| crystal | symmetry | theory | remark | result |
|---|---|---|---|---|
| orthorhombic Cs2AuBi | Cmcm | r²SCAN | - | bulk modulus B 13 GPa |
| tetragonal LuScCu2O2Se2 | P4mm | PBEsol | - | E_f -1.92 eV per atom |
| tetragonal Ta2MnPt9 | P4/mmm | PBEsol | without LO-TO splitting | ω_max(Γ) 203 1/cm |
| tetragonal Cs2InCl5 | P4/mmm | HSE06 | - | theoretical smallest direct gap 4.405 eV |
| monoclinic CsVS2O8 | C2/m | PET-OMat-S (machine-learned potential) | - | bulk modulus B 32 GPa |
| tetragonal Ni8Li | I4/mmm | HISS | doubtful | cell volume per atom 12.2 Å3/atom |
| RhNi3Al4 | P4/mmm | PET-OMat-S (machine-learned potential) | - | single-crystal elastic constant C44 115.0 GPa; Poisson's ratio (Voigt–Reuss–Hill average) 0.333; longitudinal wave velocity of the polycrystalline aggregate 6.189 km s⁻¹; S-wave velocity of the polycrystalline material 3.098 km s⁻¹; Debye temperature derived from elastic moduli 446.2 K |
| orthorhombic GeSn3TeSe3 | Immm | LDA | doubtful: it includes the strain energy of another functional's geometry | E − E(Amm2 ordering) 3.339 meV atom⁻¹ |